First-principles data

vdW-DF3-opt2 run on Ag3Ba2P2Se2 (I4/mmm, no. 139) finished: density of electronic states g(E) within roughly 0.2 eV on either side of the Fermi level = 0.235 states/eV per atom
DFT-r2SCAN run on AgCu2Ga5 (Cm, no. 8) finished: density of electronic states g(E) within roughly 0.2 eV on either side of the Fermi level = 0.280 states/eV per atom